Simulation summary

r²SCAN+rVV10 predicts that the Re (0001)/1L ZrSe2 contact has a change in vacuum level upon adsorption of the 2D material of -0.091 eV.
HSE06 gives BiCo2O6 (P-31m) a computed bandgap energy of 0.72 eV.
HSE06 + spin-orbit coupling gives Pt2TeSe3 (C2/m) a Seebeck coefficient S of the undoped material at room temperature along the axis of second-highest conductivity of -222 uV/K.
r2SCAN gives Y3MgZn (Cmcm) an abs(CQ) for Zn of 0.430 MHz and a highest Zn NQR frequency of 0.117 MHz.